{"formula": "Ba2Pb2Ti3GeO12", "sg": "R3m, No. 160", "xc": "r2SCANh", "remark": "without LO-TO splitting", "highest zone-center phonon frequency [cm⁻¹]": 803}
{"formula": "(12-32)-oriented TlBa6Zr6SbO21 surface", "sg": "R-3, No. 148", "xc": "r2SCAN", "surface energy [J/m²]": 1.31}